Simulation summary

We ran RS-DDH on Mg2ZnCdTe4 in Pm and found that its calculated band gap is 2.56 eV.
When zinc indium gallium selenide (ZnInGaSe4) in I-4 is calculated with PBEsol (remark: doubtful), the static dielectric constant is 11.6.
We ran HSE06 on TaNbTiN3 in Amm2 (on the lattice of TaNbVN3) and found that its density of states within about 0.2 eV of the Fermi level is 0.351 states/eV per atom.
We ran GAM on strontium calcium ruthenium phosphide (SrCaRu2P2) in Imma and found that its volume is 22.5 Å³/atom.
When the Y-Hf-Cu compound YHfCu2 in P4/mmm is calculated with r²SCAN+SOC, the formation energy is -0.16 eV/atom.
When niobium germanide (NbGe) in P63/mmc is calculated with rSCAN, the formation energy is -0.12 eV/atom.
We ran r2SCAN on In5Al2As4P3 in R3m (remark: without LO-TO splitting) and found that its highest zone-center phonon is 435 cm-1.
When lanthanum yttrium oxide (LaYO4) in P1 (+4.5% (010) biaxial strain) is calculated with r²SCAN+rVV10, the energy relative to the unstrained cell is 31.20 meV/atom and the mean in-plane stress, positive in tension is 7.393 GPa.
We ran r2SCAN on chalcopyrite ZnSnSb2 and found that its formation energy is -0.11 eV/atom.
When LiNO3 in R-3c is calculated with evGW0@PBEsol, the calculated smallest direct gap is 8.135 eV.
We ran r2SCAN on Cd2SnPbGe2P2As2 in P1 (-0.8% (100) biaxial strain) and found that its lowest optical phonon at the zone centre (negative if imaginary) is 36.26 cm⁻¹.
We ran r2SCAN on TlYTe2 in R3m and found that its electron effective mass is 0.48 m_e.
We ran MVS on MoSi2-type Ti2Pd in I4/mmm and found that its density of states within about 0.2 eV of the Fermi level is 0.603 states/eV per atom and its mean Fermi velocity is 4.359 10⁵ m/s.
We ran r2SCAN on rubidium zirconium bromide (Rb2ZrBr6) in I4/m and found that its lowest optical phonon at the zone centre (negative if imaginary) is 16.74 cm⁻¹, its mean electronic relative permittivity is 3.230, its long-wavelength refractive index (mean over directions) is 1.797 and its birefringence (extraordinary less ordinary index) is -0.005.
When MgPbGeO4 in Pmc21 (on the lattice of CdPbGeO4) is calculated with PBEsol, the density of states within about 0.4 eV of the Fermi level is 0.121 states/eV per atom.
When the Ca-Mg-Sc-In compound CaMgSc4In6 in C2/m is calculated with optB88-vdW, the density of states within about 0.4 eV of the Fermi level is 0.722 states/eV per atom.
When AgGa3P2Se2 in P-4m2 is calculated with PET-OMAD-S (machine-learned potential), the elastic constant C44 is 35.83 GPa, the Poisson's ratio (Hill average) is 0.307, the longitudinal speed of sound in a polycrystal is 4.598 km/s, the transverse speed of sound in a polycrystal is 2.428 km/s and the elastic Debye temperature is 287.8 K.
We ran PET-OMat-S (machine-learned potential) on Ba2TiGeO6 in Fm-3m and found that its shear modulus (Hill average) is 99.07 GPa, its Young's modulus (Hill average) is 245.5 GPa, its elastic constant C11 is 248.4 GPa, its elastic constant C12 is 110.8 GPa, its elastic constant C44 is 126.5 GPa and its Poisson's ratio (Hill average) is 0.239.
When the Lu-Cu-In compound LuCu2In in Fm-3m (at the lattice parameters of LuAu2In) is calculated with HSE06, the calculated band gap is 0.00 eV.
When the Ca-Rh-Zn compound CaRhZn in Imma is calculated with PET-OMAD-S (machine-learned potential), the shear modulus (Hill average) is 35.71 GPa, the Young's modulus (Hill average) is 94.99 GPa, the Poisson's ratio (Hill average) is 0.330, the longitudinal speed of sound in a polycrystal is 4.621 km/s, the transverse speed of sound in a polycrystal is 2.329 km/s and the elastic Debye temperature is 299.4 K.
When Ga5AlP4Bi2 in Pmm2 is calculated with N12, the volume is 23.3 Å³/atom.
We ran HSE06 on the Mo-Ni-Zn compound MoNi6Zn in P4/mmm (at the lattice parameters of MoPd6Zn) and found that its lowest optical phonon at the zone centre (negative if imaginary) is -35.60 cm⁻¹.
When barium strontium tungsten oxide (BaSr2W2O9) in R3m is calculated with PBEsol, the mean electronic relative permittivity is 4.921, the long-wavelength refractive index (mean over directions) is 2.218 and the birefringence (extraordinary less ordinary index) is -0.131.
When Zr2SiAsTe2 in P-4m2 (at the lattice parameters of Zr2GeAsTe2) is calculated with r²SCAN+D3(BJ), the lowest optical phonon at the zone centre (negative if imaginary) is 94.63 cm⁻¹.
We ran r2SCAN on Cd2HgSe3 in Cmc21 and found that its lowest optical phonon at the zone centre (negative if imaginary) is 24.15 cm⁻¹, its mean lattice thermal conductivity at 300 K is 1.169 W/(m K) and its mean lattice thermal conductivity at 300 K with a single isotope of each element is 1.174 W/(m K).
We ran PET-OMat-S (machine-learned potential) on CsNa2Au3 in P4/mmm (remark: without LO-TO splitting) and found that its highest zone-center phonon is 178 cm-1.
We ran PBEsol on titanium tin oxide (Ti2Sn2O7) in C2/m and found that its hole mass (harmonic mean over directions) is 0.289 m_e, its shear modulus (Hill average) is 40.38 GPa, its Young's modulus (Hill average) is 106.2 GPa, its Poisson's ratio (Hill average) is 0.315 and its longitudinal speed of sound in a polycrystal is 5.656 km/s.
We ran HSE06 on the Zr-Cu-In compound ZrCuIn in P63mc and found that its lowest optical phonon at the zone centre (negative if imaginary) is 104.3 cm⁻¹.
Experiment gives VMn2Ga (L2_1, Fm-3m) a saturation moment per atom of 0.415 μB. We ran LDA on the V-Mn-Ga compound VMn2Ga in I4/mmm (remark: doubtful) and found that its magnetic moment is 0.49 μB/atom.
When palladium silver telluride (Pd5AgTe) in P4/mmm is calculated with PET-OMat-S (machine-learned potential), the lowest optical phonon at the zone centre (negative if imaginary) is 84.40 cm⁻¹.
When Te4O9 in R-3 is calculated with rVV10, the formation energy is -1.06 eV/atom.
When the Nb-Ni compound NbNi2 in I4/mmm is calculated with MACE-MPA-0 (machine-learned potential), the elastic constant C44 is 99.65 GPa and the Poisson's ratio (Hill average) is 0.325.